Task: estimate the transition-state theory on HSE06-D3(BJ)//r²SCAN+rVV10 result for the reaction [C6H5N]H* + HfCl4 → [C6H5N]HfCl3* + HCl at a full inhibitor layer of aniline (bound by aniline → C6H6N* + H*; 1.4 per nm²), less one molecule per cell, on dried non-crystalline SiO2 featuring exposed, strained Si sites and free OH groups at an areal density of 1.4 nm⁻² (1.45 nm² supercell, gas pressure 10 Pa) (remark: not checked against measurements; an unconfirmed saddle; one patch of a glass that a learned potential made; the slab has a lower form; with estimated vibrations).
Answer: log10 of the first-order rate constant for reaction of the adsorbed species, in s⁻¹, at 250 °C -5.0

Task: estimate the rev-vdW-DF2 result for the reaction 2 NiSi(s) + Si2H6(g) → 2 NiSi2(s) + 3 H2(g) (remark: not checked against measurements).
Answer: reaction energy (electronic) -0.56 eV, Gibbs reaction energy at 200 °C, all gases at 1 bar each -1.57 eV, Gibbs reaction energy at 300 °C, all gases at 1 bar each -1.75 eV and Gibbs reaction energy at 400 °C, all gases at 1 bar each -1.94 eV